Calculated properties

Calculations on monoclinic Pd2SeTe3 (P21) with HSE yield a calculated energy band gap of 0.00 eV.
Calculations on hexagonal Sc3Zr (0001) (P63/mmc) (10.1 Å thick film) with TM yield a DOS within ~0.2 eV of EF of 2.119 states/eV per atom.
With rVV10, we obtain for C_N (site 1 of 2) in orthorhombic CoN2O2I (Pnma) (site fraction 1/16) (remark: doubtful: the cell isn't fully relaxed) a ΔE_sub of -0.73 eV.
Calculations on In_Mg⁰ in tetragonal MgHf4In5 (P4/mmm) (40-atom simulation cell, with respect to the elemental phases) with SevenNet-0 (machine-learned potential) yield an E_form of 0.28 eV.
Calculations on Cd substituting for Tl in KTl2TaSe4 (I-42m) (25% Cd) with mBEEF (remark: doubtful) yield a net magnetic moment of the simulation cell (spin only) of 1 Bohr magnetons and a maximum local spin moment of 0.398 Bohr magnetons.
With PET-OMat-S+D3(BJ) (machine-learned potential), we obtain for Te_Cu in orthorhombic CuGeO3 (site fraction 1/8) (remark: not the ground state) a ΔE_sub of 0.93 eV.
Calculations on cubic HfGe (001) (Fm-3m) (10.7 Å thick film) with r2SCAN+SOC yield a DOS within ~0.2 eV of EF of 0.218 states/eV per atom.
With WC, we obtain for HgZnSeTe (Pmn21) a calculated energy band gap of 0.00 eV.
With GGA-PBEsol, we obtain for V_B⁰ in orthorhombic Fe2CoPtB2 (Fmm2) (36-atom simulation cell, with respect to the elemental phases) an E_form of 0.72 eV.
Calculations on La2PbSnO6 (R3) with r²SCAN yield a C33 of 78.08 GPa, a C44 of 40.56 GPa, a Voigt-Reuss-Hill Poisson ratio ν_VRH of 0.339, a longitudinal wave velocity of the polycrystalline aggregate of 4.480 km s⁻¹, a polycrystalline shear wave velocity of 2.210 km s⁻¹ and a Debye temperature from elastic wave velocities of 291.8 K.
Calculations on Ga4Al2P4SbAs (Cmmm) with LDA (remark: doubtful: it includes the strain energy of another functional's geometry) yield an energy of mixing ΔE_mix (reference states: Ga2AlP2As and Ga2AlP2Sb, both in space group I4/mmm) of 7.088 meV per atom.
With r²SCAN, we obtain for CrFe2Pd8 (C2/m) (remark: not the ground state) a smallest interatomic separation of 2.595 Å.
With SG4, we obtain for V_Se⁰ in monoclinic Pb5SSe2Te2 (C2/m) (30-atom host supercell) a calculated widest band gap in the vicinity of the Fermi level of 0.547 eV and a calculated E_LUMO − E_HOMO of 0.547 eV.
Calculations on orthorhombic In2SnO5 (001) (Cmcm) (15.7 Å thick film) with LDA yield an ionization potential (IP) of 6.77 eV.
With GGA-PBEsol, we obtain for Nb4GaC2P (P-6m2) a heat of formation of -0.76 eV/atom.
Calculations on V_Al⁰ in orthorhombic Ga2AlN2P (Imm2) (30-atom simulation cell, with respect to the elemental phases) with PET-OMat-S (machine-learned potential) yield an E_form of 3.86 eV.